Simulation summary

Si substituting for Ni at the coincidence interface of Si-terminated NiSi2(111) with Ta-terminated WC-type TaN(0001), single antisite per 0.88 nm², domain-matched 7:12 in surface cells, rotated 10.9°, residual strain of -1% and -1% in the TaN
functional: GGA-PBEsol
remark: the same calculation in r2SCAN missed its lab check; an idealized interface, with no sites tried inside the TaN; the conductor would break within itself first
work-of-separation change per antisite atom, Rice–Wang, TaN fracture surface (embrittling if negative): -0.06 eV